Relaxed structures from a DFT study of Be on Ga's site at the threading edge (a-type) dislocation in GaN (P63mc)

They can include metastable forms and reference structures, such as a clean host or a free molecule. Learned potentials proposed many of the starting structures, and made any amorphous part.

The defect in the dipole's cell (BeGa339N340, net moment 1 μB), relaxed in r2SCAN:
680
Lattice="27.1054 0 -0.0001 1.511 27.6512 -0.0001 0 0 10.3674" pbc="T T T"
Ga 16.189 1.616 0
Ga 19.52 1.558 0
Ga 22.859 1.606 0
Ga 12.821 1.771 0.001
Ga 26.246 1.755 0.001
Ga 2.554 1.937 0.001
Ga 9.427 1.948 0
Ga 4.119 4.738 0.001
Ga 7.867 4.755 0.002
Ga 14.917 9.952 0
Ga 11.899 10.136 0.001
Ga 27.188 10.051 0
Ga 13.511 12.901 0
Ga 10.531 13.127 0.001
Ga 4.447 13.268 0
Ga 7.514 13.289 0
Ga 15.111 15.663 0
Ga 26.949 15.764 0
Ga 12.094 15.864 0.003
Ga 2.882 15.973 0.002
Ga 9.051 16.015 0.003
Ga 5.965 16.056 0.002
Ga 19.671 18.005 0.004
Ga 22.393 18.023 0.004
Ga 16.746 18.41 0.008
Ga 25.314 18.47 0.008
Ga 13.709 18.604 0.005
Ga 1.261 18.681 0.005
Ga 10.628 18.746 0.005
Ga 4.372 18.794 0.004
Ga 7.506 18.815 0.004
Ga 18.842 21.106 0.012
Ga 23.218 21.129 0.012
Ga 15.578 21.287 0.003
Ga 26.496 21.332 0.002
Ga 12.343 21.447 0.001
Ga 2.65 21.487 0.001
Ga 9.119 21.541 0.002
Ga 5.89 21.556 0.002
Ga 21.031 23.699 0.015
Ga 17.528 23.896 0.01
Ga 24.543 23.914 0.011
Ga 14.145 24.078 0.003
Ga 27.946 24.101 0.003
Ga 4.195 24.242 0.001
Ga 10.809 24.227 0.001
Ga 7.506 24.284 0.001
Ga 19.346 26.495 0.002
Ga 22.718 26.497 0.003
Ga 15.942 26.662 0.004
Ga 26.138 26.666 0.004
Ga 2.441 26.843 0.002
Ga 12.554 26.84 0.002
Ga 5.834 26.994 0
Ga 9.176 26.992 0
N 21.037 15.29 1.773
N 17.978 9.821 1.943
N 21.077 9.78 1.941
N 24.169 9.863 1.941
N 14.906 9.959 1.947
N 11.878 10.149 1.946
N 27.21 10.056 1.942
N 3.034 10.379 1.925
N 8.943 10.422 1.926
N 5.988 10.653 1.902
N 19.528 12.56 1.925
N 22.571 12.58 1.925
N 16.505 12.709 1.939
N 25.58 12.777 1.936
N 13.511 12.92 1.945
N 1.434 13.07 1.937
N 10.534 13.14 1.94
N 4.436 13.296 1.931
N 7.526 13.317 1.932
N 18.049 15.434 1.926
N 24.021 15.475 1.925
N 15.09 15.688 1.944
N 26.967 15.784 1.941
N 12.092 15.883 1.945
N 2.881 15.992 1.941
N 9.059 16.034 1.943
N 5.968 16.071 1.942
N 19.574 18.108 1.907
N 22.486 18.125 1.907
N 16.699 18.444 1.944
N 25.358 18.5 1.943
N 13.689 18.624 1.947
N 1.28 18.696 1.945
N 4.379 18.802 1.948
N 7.51 18.822 1.948
N 10.625 18.759 1.948
N 18.599 21.148 1.934
N 23.453 21.168 1.935
N 19.521 1.533 1.965
N 16.193 1.589 1.967
N 22.856 1.575 1.966
N 12.819 1.747 1.966
N 26.248 1.726 1.965
N 2.558 1.91 1.968
N 9.423 1.925 1.969
N 5.994 2.087 1.975
N 17.881 4.28 1.96
N 21.164 4.266 1.959
N 24.472 4.336 1.961
N 14.587 4.374 1.962
N 0.729 4.496 1.964
N 11.243 4.537 1.965
N 4.167 4.708 1.973
N 7.818 4.728 1.974
N 19.524 7.011 1.952
N 22.734 7.032 1.952
N 16.323 7.078 1.954
N 25.954 7.147 1.953
N 13.121 7.216 1.956
N 2.092 7.362 1.952
N 9.893 7.416 1.954
N 5.211 7.798 1.952
N 6.78 7.809 1.953
N 15.499 21.3 1.953
N 26.571 21.341 1.952
N 12.32 21.448 1.955
N 2.673 21.483 1.954
N 9.115 21.537 1.955
N 5.897 21.551 1.955
N 21.03 23.638 1.989
N 17.518 23.883 1.974
N 24.551 23.897 1.973
N 14.14 24.062 1.964
N 27.952 24.08 1.964
N 4.196 24.222 1.963
N 10.81 24.211 1.963
N 7.507 24.268 1.963
N 19.351 26.462 1.973
N 22.713 26.461 1.973
N 15.943 26.636 1.968
N 26.137 26.635 1.968
N 2.44 26.813 1.966
N 12.556 26.815 1.966
N 5.83 26.967 1.968
N 9.18 26.968 1.968
Ga 19.553 14.394 2.531
Ga 22.534 14.413 2.531
Ga 21.037 17.031 2.519
Ga 19.912 19.913 2.499
Ga 22.144 19.928 2.498
Ga 17.85 0.677 2.593
Ga 21.192 0.676 2.593
Ga 14.473 0.829 2.594
Ga 24.584 0.825 2.594
Ga 0.887 1.001 2.595
Ga 11.085 1.006 2.595
Ga 4.307 1.172 2.592
Ga 7.68 1.174 2.592
Ga 16.218 3.442 2.592
Ga 19.52 3.385 2.592
Ga 22.83 3.426 2.592
Ga 12.882 3.591 2.593
Ga 26.184 3.567 2.593
Ga 2.481 3.753 2.597
Ga 9.499 3.771 2.597
Ga 5.994 3.968 2.598
Ga 17.909 6.128 2.591
Ga 21.135 6.112 2.59
Ga 14.687 6.222 2.591
Ga 24.372 6.181 2.59
Ga 0.526 6.335 2.59
Ga 11.45 6.381 2.591
Ga 3.816 6.534 2.592
Ga 8.175 6.556 2.594
Ga 16.406 8.923 2.593
Ga 19.52 8.854 2.59
Ga 22.649 8.874 2.59
Ga 25.753 8.986 2.593
Ga 13.326 9.062 2.595
Ga 1.698 9.19 2.596
Ga 10.293 9.25 2.597
Ga 4.61 9.556 2.59
Ga 7.378 9.573 2.59
Ga 21.057 11.614 2.583
Ga 17.989 11.658 2.587
Ga 24.121 11.699 2.587
Ga 14.951 11.803 2.592
Ga 27.146 11.899 2.591
Ga 11.95 12.002 2.593
Ga 3.004 12.2 2.592
Ga 8.974 12.244 2.593
Ga 5.987 12.409 2.593
Ga 16.514 14.539 2.588
Ga 25.568 14.605 2.586
Ga 13.533 14.768 2.591
Ga 1.429 14.899 2.591
Ga 10.533 14.971 2.593
Ga 4.442 15.1 2.595
Ga 7.507 15.121 2.595
Ga 18.061 17.237 2.584
Ga 24.01 17.278 2.584
Ga 15.135 17.529 2.592
Ga 26.932 17.615 2.592
Ga 12.119 17.718 2.593
Ga 2.857 17.812 2.594
Ga 5.95 17.891 2.594
Ga 9.053 17.856 2.594
Ga 16.987 20.259 2.592
Ga 25.077 20.308 2.592
Ga 13.862 20.452 2.588
Ga 28.218 20.517 2.589
Ga 4.304 20.628 2.591
Ga 10.694 20.588 2.591
Ga 7.504 20.65 2.592
Ga 19.163 22.911 2.596
Ga 22.901 22.929 2.596
Ga 15.764 23.12 2.588
Ga 26.315 23.157 2.589
Ga 2.56 23.311 2.59
Ga 12.434 23.279 2.59
Ga 5.863 23.384 2.591
Ga 9.145 23.372 2.591
Ga 21.031 25.549 2.592
Ga 17.601 25.72 2.594
Ga 24.47 25.731 2.594
Ga 14.207 25.897 2.593
Ga 27.883 25.912 2.593
Ga 4.166 26.063 2.592
Ga 7.505 26.112 2.592
Ga 10.837 26.053 2.592
N 17.912 6.129 4.545
N 21.128 6.114 4.544
N 14.711 6.219 4.545
N 24.348 6.182 4.543
N 0.446 6.324 4.541
N 11.534 6.366 4.542
N 3.561 6.491 4.522
N 8.438 6.512 4.523
N 19.516 8.844 4.535
N 16.405 8.909 4.537
N 22.644 8.864 4.534
N 13.342 9.045 4.538
N 25.74 8.971 4.534
N 1.661 9.168 4.532
N 10.334 9.226 4.534
N 4.538 9.541 4.503
N 7.454 9.558 4.504
N 17.971 11.635 4.528
N 21.056 11.596 4.525
N 24.138 11.676 4.527
N 14.94 11.785 4.534
N 27.157 11.883 4.531
N 11.944 11.982 4.537
N 3.002 12.195 4.524
N 8.98 12.238 4.526
N 5.988 12.374 4.513
N 19.505 14.349 4.481
N 22.583 14.369 4.481
N 16.498 14.528 4.529
N 25.586 14.596 4.527
N 13.523 14.751 4.538
N 1.439 14.892 4.532
N 10.526 14.961 4.535
N 4.45 15.085 4.53
N 7.5 15.106 4.531
N 21.038 17 4.454
N 18.085 17.242 4.518
N 23.99 17.283 4.517
N 15.154 17.521 4.538
N 26.915 17.612 4.536
N 12.124 17.711 4.541
N 2.852 17.808 4.538
N 9.05 17.85 4.54
N 5.947 17.887 4.539
N 13.911 20.453 4.55
N 28.17 20.522 4.549
N 4.29 20.635 4.548
N 10.706 20.591 4.548
N 7.502 20.656 4.547
N 17.846 0.697 4.561
N 21.195 0.697 4.56
N 14.473 0.85 4.558
N 24.583 0.85 4.558
N 0.885 1.028 4.559
N 11.087 1.028 4.559
N 4.312 1.204 4.563
N 7.676 1.204 4.564
N 19.519 3.397 4.553
N 22.828 3.442 4.553
N 16.218 3.455 4.553
N 12.89 3.603 4.554
N 26.176 3.584 4.554
N 2.469 3.766 4.561
N 9.513 3.781 4.562
N 5.995 4.027 4.574
N 20.248 19.849 4.556
N 21.812 19.859 4.556
N 17.144 20.255 4.553
N 24.923 20.308 4.551
N 19.211 22.933 4.57
N 22.854 22.953 4.569
N 15.787 23.131 4.559
N 26.292 23.171 4.558
N 2.551 23.33 4.555
N 12.442 23.293 4.555
N 5.861 23.4 4.553
N 9.145 23.386 4.553
N 21.031 25.577 4.57
N 17.606 25.737 4.563
N 24.464 25.752 4.563
N 14.21 25.918 4.559
N 27.88 25.938 4.558
N 4.168 26.09 4.558
N 7.505 26.133 4.557
N 10.835 26.077 4.559
Ga 4.883 7.717 5.087
Ga 7.111 7.732 5.087
Ga 16.189 1.616 5.184
Ga 19.52 1.557 5.184
Ga 22.859 1.606 5.184
Ga 12.821 1.771 5.184
Ga 26.246 1.755 5.184
Ga 2.554 1.936 5.184
Ga 9.427 1.948 5.184
Ga 5.995 2.122 5.181
Ga 17.882 4.297 5.182
Ga 21.162 4.285 5.181
Ga 14.593 4.39 5.18
Ga 24.464 4.357 5.18
Ga 0.709 4.512 5.178
Ga 11.264 4.548 5.178
Ga 4.12 4.737 5.185
Ga 7.867 4.755 5.186
Ga 19.523 7.019 5.18
Ga 22.719 7.041 5.179
Ga 16.336 7.082 5.181
Ga 13.168 7.214 5.179
Ga 25.908 7.151 5.179
Ga 1.944 7.355 5.18
Ga 10.043 7.404 5.18
Ga 17.977 9.815 5.182
Ga 21.074 9.78 5.179
Ga 14.914 9.949 5.183
Ga 24.162 9.857 5.182
Ga 27.191 10.048 5.183
Ga 11.898 10.135 5.185
Ga 3.01 10.378 5.179
Ga 8.969 10.419 5.18
Ga 5.989 10.577 5.168
Ga 19.523 12.556 5.175
Ga 22.576 12.577 5.175
Ga 16.502 12.695 5.181
Ga 25.583 12.765 5.18
Ga 13.506 12.9 5.184
Ga 1.439 13.059 5.182
Ga 10.529 13.127 5.185
Ga 4.449 13.268 5.184
Ga 7.514 13.289 5.184
Ga 21.039 15.244 5.16
Ga 18.07 15.407 5.174
Ga 24.002 15.449 5.173
Ga 15.09 15.664 5.185
Ga 26.969 15.765 5.184
Ga 12.087 15.865 5.187
Ga 2.889 15.973 5.187
Ga 9.049 16.016 5.188
Ga 5.967 16.056 5.187
Ga 19.66 18.07 5.161
Ga 22.406 18.086 5.161
Ga 16.741 18.413 5.186
Ga 25.319 18.474 5.186
Ga 13.707 18.605 5.188
Ga 1.264 18.682 5.188
Ga 10.627 18.747 5.188
Ga 4.373 18.795 5.188
Ga 7.507 18.815 5.188
Ga 18.863 21.105 5.18
Ga 23.195 21.127 5.179
Ga 15.581 21.288 5.18
Ga 26.493 21.334 5.18
Ga 12.343 21.448 5.185
Ga 2.65 21.488 5.185
Ga 9.119 21.541 5.186
Ga 5.89 21.557 5.185
Ga 21.031 23.701 5.19
Ga 17.529 23.895 5.189
Ga 24.541 23.913 5.189
Ga 14.145 24.078 5.186
Ga 27.945 24.101 5.186
Ga 4.195 24.242 5.185
Ga 10.809 24.227 5.185
Ga 7.506 24.284 5.185
Ga 19.346 26.496 5.185
Ga 22.718 26.497 5.185
Ga 15.942 26.662 5.187
Ga 26.138 26.666 5.187
Ga 2.441 26.843 5.186
Ga 12.554 26.839 5.186
Ga 5.834 26.994 5.184
Ga 9.176 26.992 5.184
N 19.521 1.532 7.149
N 22.856 1.574 7.15
N 12.82 1.746 7.15
N 26.248 1.725 7.149
N 17.881 4.28 7.144
N 21.164 4.266 7.143
N 24.472 4.336 7.144
N 14.587 4.374 7.146
N 0.729 4.496 7.148
N 11.243 4.536 7.149
N 19.524 7.012 7.136
N 22.733 7.032 7.135
N 16.323 7.079 7.138
N 25.954 7.148 7.138
N 13.121 7.216 7.14
N 2.091 7.362 7.136
N 9.893 7.416 7.138
N 5.211 7.798 7.136
N 6.78 7.81 7.137
N 17.979 9.822 7.127
N 21.077 9.78 7.122
N 24.168 9.864 7.126
N 14.907 9.959 7.131
N 27.209 10.057 7.126
N 11.879 10.15 7.13
N 3.034 10.379 7.109
N 8.943 10.422 7.11
N 5.987 10.653 7.086
N 19.528 12.572 7.113
N 22.57 12.592 7.112
N 16.506 12.709 7.122
N 25.578 12.778 7.119
N 13.513 12.921 7.129
N 1.432 13.071 7.121
N 10.535 13.14 7.124
N 4.435 13.297 7.115
N 7.526 13.318 7.116
N 21.037 15.276 7.066
N 18.068 15.423 7.11
N 24.001 15.465 7.108
N 15.097 15.69 7.129
N 26.959 15.786 7.126
N 12.095 15.884 7.13
N 2.878 15.992 7.126
N 9.06 16.034 7.127
N 5.967 16.071 7.126
N 19.607 18.075 7.09
N 22.453 18.092 7.089
N 16.712 18.443 7.125
N 25.344 18.499 7.123
N 13.696 18.624 7.131
N 1.273 18.697 7.129
N 4.377 18.802 7.132
N 7.51 18.822 7.132
N 10.628 18.759 7.132
N 18.662 21.135 7.126
N 23.393 21.157 7.125
N 15.512 21.302 7.133
N 26.559 21.342 7.133
N 12.325 21.447 7.138
N 2.669 21.482 7.138
N 9.116 21.537 7.139
N 5.895 21.55 7.139
N 14.142 24.061 7.148
N 27.949 24.078 7.147
N 4.195 24.222 7.146
N 10.811 24.21 7.147
N 7.507 24.268 7.146
N 2.44 26.812 7.15
N 12.557 26.814 7.15
N 16.193 1.588 7.15
N 2.558 1.91 7.152
N 9.423 1.925 7.152
N 5.994 2.087 7.159
N 4.167 4.708 7.157
N 7.818 4.728 7.158
N 21.03 23.634 7.17
N 17.525 23.873 7.157
N 24.545 23.888 7.156
N 19.352 26.46 7.157
N 22.712 26.459 7.157
N 15.945 26.633 7.152
N 26.135 26.631 7.152
N 5.83 26.966 7.152
N 9.18 26.967 7.152
Ga 17.85 0.677 7.777
Ga 21.192 0.675 7.777
Ga 14.474 0.827 7.778
Ga 24.583 0.823 7.778
Ga 0.886 1.001 7.779
Ga 11.086 1.005 7.779
Ga 4.307 1.171 7.776
Ga 7.681 1.173 7.776
Ga 16.218 3.442 7.776
Ga 19.52 3.385 7.776
Ga 22.83 3.426 7.776
Ga 12.883 3.591 7.776
Ga 26.184 3.567 7.776
Ga 2.481 3.753 7.781
Ga 9.499 3.771 7.781
Ga 5.994 3.968 7.782
Ga 17.909 6.128 7.775
Ga 21.135 6.112 7.775
Ga 14.688 6.222 7.776
Ga 24.372 6.181 7.774
Ga 0.526 6.336 7.775
Ga 11.451 6.381 7.775
Ga 3.816 6.534 7.776
Ga 8.175 6.556 7.778
Ga 16.406 8.924 7.778
Ga 19.521 8.854 7.776
Ga 22.648 8.874 7.776
Ga 25.752 8.987 7.779
Ga 13.327 9.062 7.779
Ga 1.697 9.19 7.78
Ga 10.293 9.251 7.781
Ga 4.609 9.556 7.774
Ga 7.378 9.574 7.774
Ga 21.057 11.613 7.77
Ga 17.99 11.658 7.777
Ga 24.12 11.699 7.776
Ga 14.952 11.804 7.778
Ga 27.145 11.9 7.776
Ga 11.951 12.002 7.777
Ga 3.002 12.201 7.776
Ga 8.974 12.244 7.777
Ga 5.986 12.41 7.777
Ga 19.54 14.378 7.82
Ga 22.546 14.398 7.82
Ga 16.518 14.538 7.776
Ga 25.563 14.605 7.775
Ga 13.536 14.769 7.777
Ga 1.425 14.9 7.777
Ga 10.535 14.972 7.778
Ga 4.44 15.1 7.779
Ga 7.507 15.122 7.779
Ga 21.036 17.008 7.818
Ga 18.058 17.224 7.768
Ga 24.014 17.265 7.768
Ga 15.14 17.531 7.778
Ga 26.926 17.617 7.778
Ga 12.122 17.719 7.777
Ga 2.853 17.813 7.778
Ga 5.949 17.891 7.778
Ga 9.055 17.857 7.778
Ga 19.831 19.821 7.762
Ga 22.23 19.839 7.762
Ga 16.986 20.26 7.773
Ga 25.077 20.31 7.773
Ga 13.867 20.453 7.772
Ga 28.213 20.517 7.773
Ga 4.302 20.628 7.775
Ga 7.504 20.65 7.775
Ga 10.696 20.588 7.775
Ga 19.172 22.92 7.788
Ga 22.893 22.938 7.787
Ga 15.766 23.123 7.774
Ga 26.313 23.159 7.775
Ga 2.559 23.311 7.774
Ga 12.436 23.279 7.774
Ga 5.863 23.383 7.775
Ga 9.145 23.371 7.775
Ga 21.031 25.55 7.777
Ga 17.602 25.716 7.777
Ga 24.468 25.728 7.777
Ga 14.207 25.897 7.777
Ga 27.883 25.911 7.777
Ga 4.166 26.062 7.776
Ga 7.505 26.111 7.776
Ga 10.838 26.052 7.776
N 17.847 0.697 9.744
N 21.195 0.697 9.744
N 14.473 0.849 9.742
N 24.582 0.85 9.741
N 0.885 1.028 9.742
N 11.087 1.028 9.743
N 4.311 1.204 9.747
N 7.676 1.204 9.747
N 19.519 3.397 9.737
N 22.828 3.442 9.737
N 16.218 3.455 9.737
N 12.89 3.604 9.738
N 26.176 3.584 9.737
N 2.468 3.767 9.745
N 9.513 3.781 9.746
N 17.913 6.13 9.728
N 21.128 6.116 9.728
N 14.713 6.221 9.729
N 24.348 6.183 9.727
N 0.445 6.327 9.725
N 11.535 6.367 9.726
N 3.56 6.492 9.706
N 8.438 6.513 9.707
N 19.517 8.846 9.719
N 16.411 8.916 9.722
N 22.642 8.866 9.718
N 13.345 9.046 9.722
N 25.734 8.978 9.719
N 1.658 9.171 9.716
N 10.335 9.227 9.718
N 4.537 9.542 9.687
N 7.454 9.559 9.687
N 21.056 11.595 9.704
N 17.99 11.653 9.714
N 24.118 11.694 9.713
N 14.948 11.789 9.719
N 27.148 11.887 9.716
N 11.948 11.983 9.721
N 2.998 12.196 9.708
N 8.981 12.238 9.71
N 5.987 12.375 9.697
N 19.62 14.411 9.736
N 22.468 14.43 9.736
N 16.529 14.534 9.714
N 25.554 14.603 9.712
N 13.535 14.752 9.722
N 1.426 14.893 9.716
N 10.53 14.962 9.719
N 4.445 15.085 9.714
N 7.5 15.107 9.714
N 21.039 16.89 9.721
N 18.081 17.243 9.69
N 23.992 17.286 9.689
N 15.157 17.522 9.722
N 26.911 17.613 9.72
N 12.126 17.711 9.724
N 2.85 17.807 9.722
N 9.051 17.85 9.723
N 5.946 17.886 9.722
N 20.242 19.827 9.706
N 21.82 19.838 9.706
N 17.142 20.253 9.727
N 24.925 20.305 9.726
N 13.912 20.453 9.732
N 28.17 20.521 9.731
N 4.289 20.634 9.731
N 10.707 20.59 9.732
N 7.502 20.655 9.731
N 15.787 23.129 9.743
N 26.292 23.169 9.743
N 2.551 23.329 9.738
N 12.442 23.293 9.739
N 5.861 23.4 9.737
N 9.145 23.386 9.737
N 17.607 25.736 9.745
N 24.463 25.751 9.745
N 14.21 25.918 9.742
N 27.88 25.938 9.742
N 4.168 26.09 9.742
N 7.505 26.133 9.741
N 10.835 26.077 9.742
N 5.995 4.027 9.758
N 19.214 22.928 9.757
N 22.852 22.947 9.756
N 21.031 25.574 9.753
Ga 4.883 7.718 10.27
Ga 7.11 7.733 10.271
Be 21.04 15.245 10.336
Ga 5.994 2.123 10.365
Ga 17.882 4.298 10.365
Ga 21.162 4.286 10.365
Ga 14.594 4.391 10.364
Ga 24.464 4.358 10.364
Ga 0.708 4.513 10.362
Ga 11.264 4.548 10.362
Ga 19.523 7.022 10.364
Ga 22.719 7.044 10.363
Ga 16.338 7.086 10.364
Ga 13.169 7.216 10.363
Ga 25.906 7.155 10.362
Ga 1.942 7.356 10.363
Ga 10.044 7.405 10.364
Ga 17.985 9.829 10.364
Ga 21.074 9.788 10.363
Ga 24.154 9.872 10.365
Ga 3.009 10.379 10.363
Ga 8.97 10.419 10.364
Ga 5.989 10.578 10.352
Ga 19.55 12.602 10.355
Ga 22.547 12.623 10.355
Ga 16.514 12.701 10.365
Ga 25.571 12.771 10.364
Ga 1.434 13.06 10.366
Ga 18.129 15.406 10.36
Ga 23.944 15.448 10.359
